W2Nb5Ta5 in C2/m, #12 was studied in r2SCAN, where its absorption of a small sphere in water (400 to 700 nm) equals 13 μm²/μm³ and its absorption of a small sphere in water (700 to 1350 nm) equals 5.0 μm²/μm³.